Simulation summary

At the HSE06 hybrid DFT level, manganese at the aluminum position in corundum (Al₂O₃) (charge -1, spin 5/2, about C3 symmetry, nucleus: Mn with 6 O at 1.99 to 2.21 Å, part of the defect and with the most spin) (remark: transition-metal guests' couplings missed their lab check; the orbital term is left out, and may be large) shows an isotropic hyperfine constant a of ⁵⁵Mn of -147 MHz and a ⁵⁵Mn anisotropic hyperfine coupling b (A∥ = a + 2b) of -1.26 MHz.
According to r²SCAN on HSE06 geometries, manganese at the hafnium position in zircon-type HfSiO₄ (charge +2, spin 5/2, about Cs symmetry, nucleus: Mn with 6 O at 1.85 to 2.07 Å, part of the defect and with the most spin) (remark: transition-metal guests' couplings missed their lab check; the orbital term is left out, and may be large) has an isotropic hyperfine constant a of ⁵⁵Mn of -76.4 MHz and a ⁵⁵Mn anisotropic hyperfine coupling b (A∥ = a + 2b) of 1.82 MHz.
At the DD-PBE0 on HSE06 geometries level, lithium in an interstitial position next to manganese at the gallium position in GaN (charge +1, spin 2, about C1 symmetry, nucleus: Mn with 4 N at 1.91 to 2.13 Å and 1 Li at 2.35 Å, part of the defect and with the most spin) (remark: transition-metal guests' couplings missed their lab check; the orbital term is left out, and may be large) shows an isotropic hyperfine constant a of ⁵⁵Mn of -80.3 MHz and a ⁵⁵Mn anisotropic hyperfine coupling b (A∥ = a + 2b) of 19.9 MHz.